{"compound": "La6BiAs3Te2", "space_group": "P-1", "system": "Lu substituting for La (next to 3 As, 2 Bi and 1 Te), 1 in 18", "method": "r2SCAN meta-GGA", "substitution energy [eV]": 0.83}
{"compound": "Ca-Mg-La compound Ca₃Mg₄La", "space_group": "P4/mmm", "system": "(110)-oriented surface, 5.5 Å slab", "method": "HSE06 hybrid DFT", "theoretical band gap [eV]": 0.00}